Computed values

Ni2Si [Pnma], iridium impurity atoms dissolved, rich limits from the elemental reference phases or the onset of spontaneous vacancy formation, neglecting secondary compound phases / PBEsol on r2SCAN geometries (remark: the same calculation in r2SCAN missed its lab check) / Ni-rich equilibrium activation enthalpy of diffusion via V_Ni, with its most stable site as the zero of energy: 2.57 eV / equilibrium activation energy for diffusion by the Ni vacancy mechanism, relative to its most stable site (Si-rich limit): 1.63 eV